First-principles data

transition-state theory on rev-vdW-DF2//r²SCAN+rVV10 run on amorphous SiO2 surface with an OH density of 4.1 nm⁻², reaction [CHO2]* + MoCl5 → Cl* + [CHO2]MoCl4 at a full inhibitor layer of HCOOH (bound by HCOOH + OH* → CHO2* + H2O; 4.1 per nm²), less one molecule per cell,, at a gas pressure of 10 Pa, in a 1.45 nm² simulation cell (remark: not checked against measurements; a higher saddle may lie on the way; an unconfirmed saddle; one patch of a glass that a learned potential made; the slab has a lower form; with estimated vibrations) finished: kB T² d ln k/dT for the reaction from the adsorbed state at 400 °C = 1.18 eV, base-10 logarithm of the unimolecular rate constant from the adsorbed state in s⁻¹ at 400 °C = 3.8, log10(k_−1/s⁻¹) for the reverse step at 400 °C = 8.7, log10 of the reactive sticking coefficient at 400 °C = -8.3